| Crystal | Case | Method | Remark | Result |
|---|---|---|---|---|
| amorphous HfO$_2$ with 6.7×10¹⁴ OH/cm² | HfI4 adsorbed on a full inhibitor layer of butanethiol (bound by BuSH + OH* → C4H9S* + H2O; 3.3 per nm²), less one molecule per cell,, 1.19 nm² supercell | transition-state theory on rev-vdW-DF2//r2SCAN+rVV10 | not checked against measurements; one patch of a glass that a learned potential made; with estimated vibrations | Arrhenius parameter E$_a$ of molecular desorption at 250 °C 1.33 eV; log10(k$_{des}$/s⁻¹) for molecular desorption at 150 °C 3.0; log10(k$_{des}$/s⁻¹) for molecular desorption at 250 °C 6.1; log10(k$_{des}$/s⁻¹) for molecular desorption at 350 °C 8.1 |
| amorphous Al$_2$O$_3$ with 7.2×10¹⁴ OH/cm² | Mo(CO)6 adsorbed on a full inhibitor layer of 1,3-dimethylimidazol-2-ylidene (bound by IMe → IMe*; 0.9 per nm²), 1.11 nm² supercell | transition-state theory on rev-vdW-DF2//r2SCAN+rVV10 | not checked against measurements; one patch of a glass that a learned potential made; the slab has a lower form; with estimated vibrations | Arrhenius parameter E$_a$ of molecular desorption at 250 °C 0.57 eV; log10(k$_{des}$/s⁻¹) for molecular desorption at 150 °C 9.6; log10(k$_{des}$/s⁻¹) for molecular desorption at 250 °C 10.9; log10(k$_{des}$/s⁻¹) for molecular desorption at 350 °C 11.8 |
| bare Ru(0001) slab | MoCl5 adsorbed on a full inhibitor layer of (dimethylamino)trimethylsilane (bound by SiMe3(NMe2) → SiC5H14N* + ½ H2; 1.9 per nm²), 1.57 nm² supercell | transition-state theory on r2SCAN+rVV10 | not checked against measurements; the inhibitors move aside, over an unknown barrier; with estimated vibrations | Arrhenius parameter E$_a$ of molecular desorption at 400 °C 5.07 eV; log10 of the frequency factor for molecular desorption in s⁻¹ at 400 °C 18.6; log10(k$_{des}$/s⁻¹) for molecular desorption at 250 °C -30.3; log10(k$_{des}$/s⁻¹) for molecular desorption at 400 °C -19.4; log10(k$_{des}$/s⁻¹) for molecular desorption at 550 °C -12.5 |
| methylated amorphous SiO$_2$ with 2.8 × 10¹⁴ Si-CH$_3$/cm² and 1.4 × 10¹⁴ OH/cm² (SiOCH model) | trichloro(propyl)silane adsorbed, 1.45 nm² supercell | transition-state theory on ωB97M-V//r2SCAN+rVV10 | not checked against measurements; one patch of a glass that a learned potential made; the slab may have a lower form | Arrhenius parameter E$_a$ of molecular desorption at 250 °C 0.60 eV; log10(k$_{des}$/s⁻¹) for molecular desorption at 150 °C 10.3; log10(k$_{des}$/s⁻¹) for molecular desorption at 250 °C 11.6; log10(k$_{des}$/s⁻¹) for molecular desorption at 350 °C 12.5; log10(k$_{des}$/s⁻¹) for molecular desorption at 450 °C 13.2 |
| bare W(110) slab | MoCl5 adsorbed on a full inhibitor layer of 1,2-ethanedithiol (bound by ethanedithiol → C2H4* + 2 S* + H2; 2.0 per nm²), less one molecule per cell,, 1.48 nm² supercell | transition-state theory on optB88-vdW//r2SCAN+rVV10 | not checked against measurements; the inhibitors move aside, over an unknown barrier; with estimated vibrations | Arrhenius parameter E$_a$ of molecular desorption at 400 °C 4.91 eV; log10(k$_{des}$/s⁻¹) for molecular desorption at 250 °C -28.7; log10(k$_{des}$/s⁻¹) for molecular desorption at 400 °C -18.1; log10(k$_{des}$/s⁻¹) for molecular desorption at 550 °C -11.4 |
| NH$_2$/NH-terminated amorphous Si$_3$N$_4$ (4.3 NH$_2$/nm², 4.3 NH/nm²) | RuO4 adsorbed on a full inhibitor layer of hexafluoroacetylacetone (enol) (bound by Hhfac + NH2* → C5HO2F6* + NH3; 1.7 per nm²), less one molecule per cell,, 1.16 nm² supercell | transition-state theory on r2SCAN+rVV10 | not checked against measurements; one patch of a glass that a learned potential made; the slab has a lower form; with estimated vibrations | Arrhenius parameter E$_a$ of molecular desorption at 250 °C 0.67 eV; log10 of the frequency factor for molecular desorption in s⁻¹ at 250 °C 15.4; log10(k$_{des}$/s⁻¹) for molecular desorption at 150 °C 7.4; log10(k$_{des}$/s⁻¹) for molecular desorption at 250 °C 8.9; log10(k$_{des}$/s⁻¹) for molecular desorption at 350 °C 9.9 |
| clean TiN (100) facet | MoCl5 adsorbed on a full inhibitor layer of butylamine (bound by BuNH2 → C4H10N* + ½ H2; 5.6 per nm²), 1.78 nm² supercell | transition-state theory on optB88-vdW//r2SCAN+rVV10 | not checked against measurements; the adsorbed precursor is ionized, so this holds only at about one per cell; with estimated vibrations | Arrhenius parameter E$_a$ of molecular desorption at 400 °C 1.34 eV; log10(k$_{des}$/s⁻¹) for molecular desorption at 250 °C 3.9; log10(k$_{des}$/s⁻¹) for molecular desorption at 400 °C 6.8; log10(k$_{des}$/s⁻¹) for molecular desorption at 550 °C 8.6 |
| bare Mo(110) slab | Mo(CO)6 adsorbed on a full inhibitor layer of hexanethiol (bound by HexSH → C6H13* + S* + ½ H2; 2.6 per nm²), less one molecule per cell,, 1.54 nm² supercell | transition-state theory on r2SCAN+rVV10 | not checked against measurements; the adsorbed molecule has taken so much charge that it has all but reacted; with estimated vibrations | Arrhenius parameter E$_a$ of molecular desorption at 250 °C 5.04 eV; log10 of the frequency factor for molecular desorption in s⁻¹ at 250 °C 20.5; log10(k$_{des}$/s⁻¹) for molecular desorption at 150 °C -39.5; log10(k$_{des}$/s⁻¹) for molecular desorption at 250 °C -28.0; log10(k$_{des}$/s⁻¹) for molecular desorption at 350 °C -20.2 |
| bare Cu(111) slab | tricarbonyl(cycloheptatriene)molybdenum adsorbed, 0.88 nm² supercell | transition-state theory on r2SCAN+rVV10 | the adsorbed molecule has a nearly broken bond | Arrhenius parameter E$_a$ of molecular desorption at 250 °C 1.41 eV; log10 of the frequency factor for molecular desorption in s⁻¹ at 250 °C 18.4; log10(k$_{des}$/s⁻¹) for molecular desorption at 150 °C 1.6; log10(k$_{des}$/s⁻¹) for molecular desorption at 250 °C 4.9; log10(k$_{des}$/s⁻¹) for molecular desorption at 350 °C 7.0; log10(k$_{des}$/s⁻¹) for molecular desorption at 450 °C 8.5 |
| amorphous Si$_2$N$_2$O slab bearing NH$_2$ (1.7 nm⁻²), OH (3.4 nm⁻²) and NH (3.4 nm⁻²) | B2H6 adsorbed, 1.18 nm² supercell | transition-state theory on ωB97M-V//r2SCAN+rVV10 | not checked against measurements; one patch of a glass that a learned potential made; the slab has a lower form | Arrhenius parameter E$_a$ of molecular desorption at 250 °C 0.31 eV; log10(k$_{des}$/s⁻¹) for molecular desorption at 150 °C 11.2; log10(k$_{des}$/s⁻¹) for molecular desorption at 250 °C 11.9; log10(k$_{des}$/s⁻¹) for molecular desorption at 350 °C 12.4; log10(k$_{des}$/s⁻¹) for molecular desorption at 450 °C 12.7 |
| clean Ge(100)-p(2×2) with buckled dimers | SiCl4 adsorbed, 1.28 nm² supercell | transition-state theory on rev-vdW-DF2//r2SCAN+rVV10 | this method missed its lab check on desorption | Arrhenius parameter E$_a$ of molecular desorption at 250 °C 0.28 eV; log10(k$_{des}$/s⁻¹) for molecular desorption at 150 °C 12.3; log10(k$_{des}$/s⁻¹) for molecular desorption at 250 °C 12.9 |
| amorphous TiO2 with 4.1 OH per nm² | dimethylbis(methylcyclopentadienyl)hafnium adsorbed, 1.46 nm² cell | transition-state theory on HSE06-D3(BJ)//r2SCAN+rVV10 | not checked against measurements; one patch of a glass that a learned potential made | Arrhenius parameter E$_a$ of molecular desorption at 250 °C 1.40 eV; log10(k$_{des}$/s⁻¹) for molecular desorption at 150 °C 1.4; log10(k$_{des}$/s⁻¹) for molecular desorption at 250 °C 4.7; log10(k$_{des}$/s⁻¹) for molecular desorption at 350 °C 6.8; log10(k$_{des}$/s⁻¹) for molecular desorption at 450 °C 8.4 |
| bare Co(0001) slab | H2O adsorbed on a full inhibitor layer of bis(dimethylamino)dimethylsilane (bound by SiMe2(NMe2)2 → SiC6H17N2* + ½ H2; 0.7 per nm²), 1.47 nm² supercell | transition-state theory on r2SCAN+rVV10 | this method missed its lab check on layers' densities and losses | Arrhenius parameter E$_a$ of molecular desorption at 250 °C 0.38 eV; log10 of the frequency factor for molecular desorption in s⁻¹ at 250 °C 15.0; log10(k$_{des}$/s⁻¹) for molecular desorption at 150 °C 10.4; log10(k$_{des}$/s⁻¹) for molecular desorption at 250 °C 11.3; log10(k$_{des}$/s⁻¹) for molecular desorption at 350 °C 11.9; log10(k$_{des}$/s⁻¹) for molecular desorption at 450 °C 12.3 |
| clean Si(100)-p(2×2) with buckled dimers | BCl3 adsorbed, 1.18 nm² supercell | transition-state theory on rev-vdW-DF2//r2SCAN+rVV10 | this method missed its lab check on desorption | Arrhenius parameter E$_a$ of molecular desorption at 250 °C 0.90 eV; log10(k$_{des}$/s⁻¹) for molecular desorption at 150 °C 5.7; log10(k$_{des}$/s⁻¹) for molecular desorption at 250 °C 7.7; log10(k$_{des}$/s⁻¹) for molecular desorption at 350 °C 9.1; log10(k$_{des}$/s⁻¹) for molecular desorption at 450 °C 10.1 |